DFT results

Calculations on InKRb2Sb2 (Ibam, orthorhombic) with r2SCAN+rVV10 yield an electric field gradient Vzz at Sb of -26.3 ×10²¹ V/m², an EFG asymmetry parameter η at the Sb site of 0.14, an abs(CQ) for Sb of 345 MHz and a Sb NQR frequency ν_NQR (highest line) of 103 MHz.
Calculations on CCaF (C2/m, monoclinic) with r2SCAN shifted to the HSE06 gap yield a real part of the refractive index at 589 nm with the electric field 45° off the a axis of 1.67, a refractive index for 589 nm light polarised parallel to the b-axis of 1.68 and a refractive index at 589 nm at 39° to the c axis of 1.88.
Calculations on Mo4N3 (Imm2, orthorhombic) with r2SCAN yield a second-order elastic constant C11 of 626 GPa, a second-order elastic constant C12 of 219 GPa, a second-order elastic constant C13 of 209 GPa, a second-order elastic constant C22 of 603 GPa, a second-order elastic constant C23 of 233 GPa and a second-order elastic constant C33 of 653 GPa.
Calculations on BaP2Si (I-42d, tetragonal) with r2SCAN+rVV10 yield a bulk modulus B0 of 60 GPa.
Calculations on Li3NpS6Y2 (C2/m, monoclinic) with r2SCAN yield a mean atomic volume of 20.9 Å^3/atom.
With r2SCAN, we obtain for P2Pt5 (C2/c, monoclinic) (remark: metallic, and in good metals electrons carry most of the heat) a B/G of 3.33, a longitudinal speed of sound of 4.36 km/s, a transverse sound velocity of 2.02 km/s, an average sound velocity of 2.27 km/s, a θD of 272 K and a minimum lattice thermal conductivity κ_min of 0.75 W/m-K.
With r2SCAN, we obtain for BaMgPd2 (Pmmn, orthorhombic) an average partial charge on barium by Bader partitioning of 1.23 e, an average partial charge on magnesium by Bader partitioning of 1.43 e and an average partial charge on palladium by Bader partitioning of -1.33 e.
With r2SCAN, we obtain for Ge4NiSr2Zn3 (P-4m2, tetragonal) a bulk modulus B0 of 71 GPa.